Computed values

Calculations on SrBiVO$_{5}$ (#2) with r2SCAN + SOC yield a valence-band spin splitting Δ$_{v}$ of 0.00 meV, a valence-band spin-splitting constant of 0.00 eV Å, a spin splitting of the conduction band of 0.00 meV and a conduction band spin splitting parameter α$_{c}$ of 0.00 eV Å.
With r2SCAN + SOC, we obtain for Cu2P7 (C2/m) a valence-band spin splitting Δ$_{v}$ of 0.00 meV, a valence-band spin-splitting constant of 0.00 eV Å, a spin splitting of the conduction band of 0.00 meV and a conduction band spin splitting parameter α$_{c}$ of 0.00 eV Å.
With r2SCAN + SOC, we obtain for FrMgPO4·6H2O (F-43m) a valence-band spin splitting Δ$_{v}$ of 0.00 meV and a spin splitting of the conduction band of 0.00 meV.
With r2SCAN + SOC, we obtain for C$_{8}$H$_{28}$Cl$_{8}$N$_{4}$O$_{2}$Sn (#2) a valence-band spin splitting Δ$_{v}$ of 0.00 meV, a valence-band spin-splitting constant of 0.00 eV Å, a spin splitting of the conduction band of 0.00 meV and a conduction band spin splitting parameter α$_{c}$ of 0.00 eV Å.
Calculations on CsLiCdF$_{4}$ (#11) with r2SCAN + SOC yield a valence-band spin splitting Δ$_{v}$ of 0.00 meV, a valence-band spin-splitting constant of 0.00 eV Å, a spin splitting of the conduction band of 0.00 meV and a conduction band spin splitting parameter α$_{c}$ of 0.00 eV Å.
Calculations on SrAl$_{2}$TiO$_{6}$ (#15) with r2SCAN + SOC yield a valence-band spin splitting Δ$_{v}$ of 0.00 meV, a valence-band spin-splitting constant of 0.00 eV Å, a spin splitting of the conduction band of 0.00 meV and a conduction band spin splitting parameter α$_{c}$ of 0.00 eV Å.
Calculations on Li$_{2}$TlNbS$_{4}$ (#121) with r2SCAN + SOC yield a valence-band spin splitting Δ$_{v}$ of 0.00 meV, a spin splitting of the conduction band of 8 meV and a conduction band spin splitting parameter α$_{c}$ of 0.14 eV Å.
With r2SCAN + SOC, we obtain for Rb$_{3}$Co$_{2}$H$_{9}$ (#194) a valence-band spin splitting Δ$_{v}$ of 0.00 meV, a valence-band spin-splitting constant of 0.00 eV Å, a spin splitting of the conduction band of 0.00 meV and a conduction band spin splitting parameter α$_{c}$ of 0.00 eV Å.
With r2SCAN + SOC, we obtain for HgCd$_{7}$Te$_{8}$ (#216) a valence-band spin splitting Δ$_{v}$ of 0.00 meV and a spin splitting of the conduction band of 0.00 meV.
With r2SCAN + SOC, we obtain for TlYI4 (C2/m) a valence-band spin splitting Δ$_{v}$ of 0.00 meV, a valence-band spin-splitting constant of 0.00 eV Å, a spin splitting of the conduction band of 0.00 meV and a conduction band spin splitting parameter α$_{c}$ of 0.00 eV Å.
Calculations on LiAcNH (#129) with r2SCAN + SOC yield a valence-band spin splitting Δ$_{v}$ of 0.00 meV, a valence-band spin-splitting constant of 0.00 eV Å, a spin splitting of the conduction band of 0.00 meV and a conduction band spin splitting parameter α$_{c}$ of 0.00 eV Å.
With r2SCAN + SOC, we obtain for Na$_{8}$As$_{2}$Se (#12) a valence-band spin splitting Δ$_{v}$ of 0.00 meV, a valence-band spin-splitting constant of 0.00 eV Å, a spin splitting of the conduction band of 0.00 meV and a conduction band spin splitting parameter α$_{c}$ of 0.00 eV Å.
With r2SCAN + SOC, we obtain for Rb$_{2}$LiPS$_{4}$ (#2) a valence-band spin splitting Δ$_{v}$ of 0.00 meV, a valence-band spin-splitting constant of 0.00 eV Å, a spin splitting of the conduction band of 0.00 meV and a conduction band spin splitting parameter α$_{c}$ of 0.00 eV Å.
Calculations on Pb$_{2}$As$_{2}$O$_{5}$ (#14) with r2SCAN + SOC yield a valence-band spin splitting Δ$_{v}$ of 0.00 meV, a valence-band spin-splitting constant of 0.00 eV Å, a spin splitting of the conduction band of 0.00 meV and a conduction band spin splitting parameter α$_{c}$ of 0.00 eV Å.
With r2SCAN + SOC, we obtain for Pa$_{2}$N$_{3}$F (#12) a valence-band spin splitting Δ$_{v}$ of 0.00 meV, a valence-band spin-splitting constant of 0.00 eV Å, a spin splitting of the conduction band of 0.00 meV and a conduction band spin splitting parameter α$_{c}$ of 0.00 eV Å.
With r2SCAN + SOC, we obtain for Ag$_{2}$VO$_{3}$F (#14) a valence-band spin splitting Δ$_{v}$ of 0.00 meV, a valence-band spin-splitting constant of 0.00 eV Å, a spin splitting of the conduction band of 0.00 meV and a conduction band spin splitting parameter α$_{c}$ of 0.00 eV Å.
With r2SCAN + SOC, we obtain for SiBr$_{3}$ (#12) a valence-band spin splitting Δ$_{v}$ of 0.00 meV, a valence-band spin-splitting constant of 0.00 eV Å, a spin splitting of the conduction band of 0.00 meV and a conduction band spin splitting parameter α$_{c}$ of 0.00 eV Å.
Calculations on (HCl)(Cl$_{2}$) (#2) with r2SCAN + SOC yield a valence-band spin splitting Δ$_{v}$ of 0.00 meV, a valence-band spin-splitting constant of 0.00 eV Å, a spin splitting of the conduction band of 0.00 meV and a conduction band spin splitting parameter α$_{c}$ of 0.00 eV Å.
With r2SCAN + SOC, we obtain for Rb$_{2}$H$_{7}$P$_{3}$O$_{9}$ (#2) a valence-band spin splitting Δ$_{v}$ of 0.00 meV, a valence-band spin-splitting constant of 0.00 eV Å, a spin splitting of the conduction band of 0.00 meV and a conduction band spin splitting parameter α$_{c}$ of 0.00 eV Å.
Calculations on Ga$_{2}$PoSe$_{2}$ (#109) with r2SCAN + SOC yield a valence-band spin splitting Δ$_{v}$ of 5 meV, a valence-band spin-splitting constant of 0.27 eV Å, a spin splitting of the conduction band of 37 meV and a conduction band spin splitting parameter α$_{c}$ of 0.68 eV Å.
Calculations on WP4O13 (P-1) with r2SCAN + SOC yield a valence-band spin splitting Δ$_{v}$ of 0.00 meV, a valence-band spin-splitting constant of 0.00 eV Å, a spin splitting of the conduction band of 0.00 meV and a conduction band spin splitting parameter α$_{c}$ of 0.00 eV Å.
Calculations on AlPSe$_{4}$ (#16) with r2SCAN + SOC yield a valence-band spin splitting Δ$_{v}$ of 0.00 meV and a spin splitting of the conduction band of 8 meV.
Calculations on C$_{9}$H$_{6}$N$_{2}$O (#2) with r2SCAN + SOC yield a valence-band spin splitting Δ$_{v}$ of 0.00 meV, a valence-band spin-splitting constant of 0.00 eV Å, a spin splitting of the conduction band of 0.00 meV and a conduction band spin splitting parameter α$_{c}$ of 0.00 eV Å.
With r2SCAN + SOC, we obtain for LiSeF5 (Cc) a valence-band spin splitting Δ$_{v}$ of 0.00 meV, a spin splitting of the conduction band of 6 meV and a conduction band spin splitting parameter α$_{c}$ of 0.09 eV Å.